formula, symmetry, system, functional, remark, result
BiSb7O12, "P1, triclinic", -, HSE, doubtful: it includes the strain energy of another functional's geometry, energy of mixing from Bi2O3 and Sb2O3 in the P21/c structure 7.497 meV/atom
Ca5Au4In, "P4/mmm, tetragonal", -, GGA-PBEsol, -, lattice constant a 3.552 Å; lattice constant c 18.70 Å; density 7.763 g/cm³; mean distance to the nearest neighbour 3.104 Å; shortest distance between two atoms 3.071 Å
Ru5Pt4(110), "I4/mmm, tetragonal", 11.5 Å film, GGA-PBEsol, -, work function 5.3 eV
Sr3Cr2O8(100), "C2, monoclinic", 12.9 Å film, r²SCAN, -, net magnetic moment 0.2 μB per atom
Hf3VO8, "C2/m, monoclinic", -, r2SCAN+D3(BJ), -, largest spin moment on one atom 0.883 μB
AgAl2Te4, P-42m, "neutral Te interstitial, 28-atom cell, from the pure elements", HSE, doubtful: it includes the strain energy of another functional's geometry, formation energy 0.3 eV
Mg4La5Al, "P4/mmm, tetragonal", -, BEEF-vdW, -, computed band gap 0.0 eV
Y4ZnAl3, P4/mmm, "Hf substituting for Y (next to 4 Al and 4 Zn), 25% Hf", r2SCAN+SOC, -, density of states within about 0.4 eV of the Fermi level 0.498 states/eV per atom